orthorhombic TaVPt8 (Cmmm, #65) was studied in PET-OMAD-S (machine-learned potential), where its min. optical phonon freq. at Γ (imag. as negative) equals 56.79 cm-1. Ca3SnF2 (Cmcm) (at 1.5 GPa) was studied in HSE06 (remark: doubtful), where its electron band mass equals 0.54 mₑ. monoclinic SrTiN2O8 (C2/c, #15) (-3.6% equibiaxial strain in (100), other strain components zero) was studied in CHGNet 0.3.0+D3(BJ) (machine-learned potential), where its total energy per atom referenced to zero strain equals 18.76 meV/atom and its mean in-plane stress σ∥ (positive = tensile) equals -7.832 GPa. Within HSE06, YPd (Cmcm) (on the lattice of YCu) is found to have a computed bandgap energy of 0.00 eV. rhombohedral ZrTeHI (R3m, #160) was studied in r²SCAN+D3(BJ), where its computed bandgap energy equals 1.48 eV. orthorhombic HfMoO5 (Amm2, #38) (at a pressure of 2 GPa) was studied in PBEsol, where its atomic volume equals 13.7 A^3/atom. Within PET-MAD-S 1.6 (machine-learned potential), HfTi3Sn2 (P-3m1) (P-3m1 order with 43% unlike pairs) is found to have a G_VRH of 52.19 GPa, a Hill Young's modulus EH of 136.5 GPa, a max. Γ phonon freq. (computed cell) of 257.5 cm-1, a total energy with respect to the P-6m2-ordered phase of -6.025 meV/atom, a νH of 0.307 and a speed of sound (longitudinal, polycrystalline) of 4.801 km/s. Within MACE-MPA-0 (machine-learned potential), Ta2TiSiC4 (P3m1) (+2% biaxial strain in the (10-10) plane) is found to have a total energy per atom referenced to zero strain of 7.794 meV/atom and a mean in-plane stress σ∥ (positive = tensile) of 4.769 GPa. triclinic C24H18NPS (P-1, #2) was studied in HSE06+D3(BJ), where its computed bandgap energy equals 3.67 eV. tetragonal LaCo2Ga2 (P4/nmm, #129) was studied in r²SCAN+rVV10, where its DOS near EF (about ±0.2 eV) equals 0.613 states/eV per atom. Within BEEF-vdW, Be3CdMg3S7 (R3m) (remark: doubtful: it includes the strain energy of another functional's geometry) is found to have a formation energy of -1.11 eV atom⁻¹. rhombohedral Mg2HfAu2Ga2 (R-3m, #166) was studied in PET-OMat-S (machine-learned potential), where its G_VRH equals 42.47 GPa, its Hill Young's modulus EH equals 109.3 GPa, its c11 equals 160.3 GPa, its c12 equals 75.87 GPa, its c13 equals 50.05 GPa and its c33 equals 116.5 GPa. tetragonal Ta5Pd (P4/mmm, #123) was studied in LDA, where its DOS near EF (about ±0.2 eV) equals 0.993 states/eV per atom. Within HSE12s, orthorhombic Ni6Cu2Zn (Fmmm, #69) (remark: doubtful: it relaxed to a cell whose proportions differ from the given one's by over 8%) is found to have a net magnetization of 0.66 μB/atom. triclinic Hf4NbMoSe6Te6 (P1, #1) was studied in HSE06, where its DOS near EF (about ±0.4 eV) equals 0.184 states/eV per atom, its electron spin polarization in an energy window around EF equals 19.02 % and its max. atomic spin moment ms equals 1.252 μ_B. tetragonal Ba3InO4F (I4/mcm, #140) was studied in HSE06, where its formation energy equals -2.62 eV atom⁻¹.